We ran r2SCAN on ε-Ti$_{2}$N (space group #136) (-0.75% strain applied along the [110] axis) (remark: without LO-TO splitting) and found that its highest Γ-point phonon frequency is 646 cm⁻¹.
We ran PBEsol on Al$_{5}$As$_{2}$Sb$_{3}$ (space group #119) (biaxial ε$_{∥}$ = +1%, (001) plane) (remark: without LO-TO splitting) and found that its highest Γ-point phonon frequency is 346 cm⁻¹.
When CuNO$_{3}$ (space group #167) is calculated with PBEsol+U (remark: without LO-TO splitting), the highest Γ-point phonon frequency is 1294 cm⁻¹.
When In$_{2}$AlGaSe$_{4}$ (space group #1) is calculated with r2SCAN (remark: without LO-TO splitting), the highest Γ-point phonon frequency is 376 cm⁻¹.
When AgHg$_{2}$InSe$_{4}$ (space group #121) is calculated with rev-vdW-DF2 (remark: without LO-TO splitting), the highest Γ-point phonon frequency is 191 cm⁻¹.
We ran PBEsol on Ba3HfSn2O9 (space group P-3m1) (remark: without LO-TO splitting) and found that its highest Γ-point phonon frequency is 778 cm⁻¹.
When Cd3ZnS3Te (space group Pm) is calculated with LDA (remark: without LO-TO splitting), the highest Γ-point phonon frequency is 318 cm⁻¹.
We ran PET-OMat-S (machine-learned potential) on NbPtGe (space group P21/m) (remark: without LO-TO splitting) and found that its highest Γ-point phonon frequency is 258 cm⁻¹.